Calculated properties

Calculations on a pair of neutral Ge and Cs atoms in vacuum (lowest electronic state found, positive if the Cs end is positive) with scalar-relativistic r2SCAN yield a dipole moment μ at an interatomic distance of 2.2 Å of 6.38 D, a dipole moment μ at an interatomic distance of 2.4 Å of 6.91 D, a dipole moment μ at an interatomic distance of 2.6 Å of 6.64 D and a dipole moment μ at an interatomic distance of 2.8 Å of 7.80 D.

Calculations on gaseous YI2 (name: yttrium diiodide) with ωB97M-V without VV10//ωB97X-D3(BJ) yield a μ<sub>tot</sub> of 2.43 D.

Calculations on gaseous WHCl3 (name: trichlorohydridotungsten) with ωB97M-V without VV10//ωB97X-D3(BJ) yield a μ<sub>tot</sub> of 0.44 D.

Calculations on gaseous GaCl2(NH2) with PBE0-D3(BJ) yield a molecular dipole of 2.56 D, a HOMO eigenvalue of -8.18 eV, a calculated HOMO-LUMO separation of 6.85 eV, an E<sub>ZPVE</sub> of 73.5 kJ/mol, a standard molar entropy at 298 K of 339 J/(mol K) and an ω of the strongest IR band (harmonic) of 209 1/cm.

With PBE0-D3(BJ), we obtain for gaseous Mg(dmp)2 (dmp: 3-dimethylaminopropyl) a molecular dipole of 3.63 D, a HOMO eigenvalue of -4.99 eV, a calculated HOMO-LUMO separation of 4.63 eV, an E<sub>ZPVE</sub> of 876.6 kJ/mol, a standard molar entropy at 298 K of 533 J/(mol K) and an ω of the strongest IR band (harmonic) of 2994 1/cm.

Calculations on gaseous TeMe(NEt2) with PBE0-D3(BJ) yield a molecular dipole of 1.49 D, a HOMO eigenvalue of -5.78 eV, a calculated HOMO-LUMO separation of 5.13 eV, an E<sub>ZPVE</sub> of 459.0 kJ/mol, a standard molar entropy at 298 K of 426 J/(mol K) and an ω of the strongest IR band (harmonic) of 2954 1/cm.

Calculations on gaseous [Ga(NCO)3]2 with PBE0-D3(BJ) yield a molecular dipole of 0.84 D, a HOMO eigenvalue of -9.05 eV, a calculated HOMO-LUMO separation of 6.76 eV, an E<sub>ZPVE</sub> of 218.5 kJ/mol, a standard molar entropy at 298 K of 688 J/(mol K) and an ω of the strongest IR band (harmonic) of 2346 1/cm.

Calculations on gaseous ZnC8H19NO, the monomer of Zn2(C6H14NO)2(Et)2 (C6H14NO has SMILES CC([O-])CCN(C)C) (from the crystal with space group P-1, 2 formula units per primitive cell) with rev-vdW-DF2 yield a total dipole moment μ<sub>tot</sub> of 4.12 D and a harmonic wavenumber of the lowest-frequency vibrational mode of 28 1/cm.

With PBE0-D3(BJ), we obtain for gaseous [AlEtCl2]2 a molecular dipole of 0.01 D, a HOMO eigenvalue of -8.05 eV, a calculated HOMO-LUMO separation of 7.46 eV, an E<sub>ZPVE</sub> of 361.1 kJ/mol, a standard molar entropy at 298 K of 533 J/(mol K) and an ω of the strongest IR band (harmonic) of 507 1/cm.

Calculations on an isolated pair of neutral Mo and Tl atoms (lowest electronic state found, positive if the Tl end is positive) with scalar-relativistic r2SCAN yield a dipole moment μ at an interatomic distance of 0.4 Å of -3.88 D, a dipole moment μ at an interatomic distance of 0.45 Å of -1.88 D, a dipole moment μ at an interatomic distance of 0.5 Å of -3.93 D, a dipole moment μ at an interatomic distance of 0.6 Å of -5.94 D, a dipole moment μ at an interatomic distance of 0.7 Å of -5.04 D and a dipole moment μ at an interatomic distance of 0.8 Å of -4.47 D.

With PBE0-D3(BJ), we obtain for gaseous Hf(NHiPr)(NMe2)3 a molecular dipole of 0.33 D, a HOMO eigenvalue of -5.71 eV, a calculated HOMO-LUMO separation of 5.40 eV, an E<sub>ZPVE</sub> of 927.9 kJ/mol, a standard molar entropy at 298 K of 650 J/(mol K) and an ω of the strongest IR band (harmonic) of 2960 1/cm.

With PBE0-D3(BJ), we obtain for gaseous CHICO a magnitude of the electric dipole moment, μ of 1.23 D, an energy of the highest occupied molecular orbital (HOMO) of -6.75 eV, a calculated HOMO/LUMO gap, ΔE(H-L) of 4.43 eV, a zero-point energy, E<sub>ZPE</sub> of 61.1 kJ/mol and a standard molar entropy at 298 K of 303 J/(mol K).

Calculations on gaseous CH3C(CH2)CCH with PBE0-D3(BJ) yield a magnitude of the electric dipole moment, μ of 0.55 D, an energy of the highest occupied molecular orbital (HOMO) of -7.01 eV, a calculated HOMO/LUMO gap, ΔE(H-L) of 6.17 eV, a zero-point energy, E<sub>ZPE</sub> of 235.0 kJ/mol and a standard molar entropy at 298 K of 309 J/(mol K).

Calculations on a pair of neutral Be and I atoms in vacuum (lowest electronic state found, positive if the I end is positive) with scalar-relativistic r2SCAN yield a dipole moment μ at an interatomic distance of 1 Å of 2.24 D, a dipole moment μ at an interatomic distance of 1.1 Å of 2.26 D, a dipole moment μ at an interatomic distance of 1.2 Å of 2.13 D, a dipole moment μ at an interatomic distance of 1.3 Å of 2.02 D, a dipole moment μ at an interatomic distance of 1.4 Å of 1.90 D and a dipole moment μ at an interatomic distance of 1.5 Å of 1.74 D.

Calculations on gaseous Er(iPr-guan)3 (from the crystal with space group P-1, 2 formula units per primitive cell) with rev-vdW-DF2 yield a total dipole moment μ<sub>tot</sub> of 0.02 D and an Er-N bond length (avg.) of 2.355 Å.

Calculations on gaseous GaMe2(CH2tBu) (name: dimethyl(neopentyl)gallium) with ωB97M-V without VV10//ωB97X-D3(BJ) yield a μ<sub>tot</sub> of 0.13 D.